Task: estimate the ωB97M-V/SMD//B3LYP-D4 with 12 explicit outer waters result for the aqueous equilibrium [Pt(C3H4N2)(H2O)3]²⁺ ⇌ [Pt(C3H4N2)(OH)(H2O)2]⁺ + H⁺ (ligand, in any protonation state: imidazole) (remark: this method missed its lab check; the method's mean absolute error on like measurements is 1.6 log units).
Answer: pKa (25 °C) 0.8 and ΔG° of reaction at 25 °C 4.3 kJ/mol

Q: What does PBE0-D3(BJ)/SMD//B3LYP-D4 with 12 explicit outer waters give for the ionization of [TaO(C2H4NO2)2(OH)(H2O)] in water to its conjugate base [TaO(C2H4NO2)2(OH)2]⁻ and H⁺ (ligand, in any protonation state: glycinate) (remark: the same calculation in ωB97M-V/SMD missed its lab check; the method's mean absolute error on like measurements is 2.2 log units)?
A: The pKa (25 °C) is 6.2.

Task: estimate the PBE0-D3(BJ)/SMD//B3LYP-D4 with no outer waters and a literature proton hydration energy result for the deprotonation of aqueous [Cd(C3H2O4)(H2O)6] to give [Cd(C3H2O4)(OH)(H2O)3]⁻, 2 H2O and H⁺ (ligand, in any protonation state: malonate) (remark: the same calculation in ωB97M-V/SMD missed its lab check; the method's mean absolute error on like measurements is 4.1 log units).
Answer: pKa (25 °C) 10.4

Q: What does PBE0-D3(BJ)/SMD//B3LYP-D4 with 12 explicit outer waters give for the reaction [Pb(C4H5O6)(H2O)3]⁺ ⇌ [Pb(C4H4O6)(H2O)2] + H2O + H⁺ in aqueous solution (ligand, in any protonation state: L-tartrate) (remark: the same calculation in ωB97M-V/SMD missed its lab check; the method's mean absolute error on like measurements is 2.2 log units)?
A: The pKa (25 °C) is -3.4.

Task: estimate the ωB97M-V/SMD//B3LYP-D4 with no outer waters and a literature proton hydration energy result for the ionization equilibrium [TeO2(OH)]⁻ ⇌ H⁺ + [TeO3]²⁻ in water (remark: this method missed its lab check; the method's mean absolute error on like measurements is 4.1 log units).
Answer: pKa (25 °C) 17.0 and ΔG° of reaction at 25 °C 97.2 kJ/mol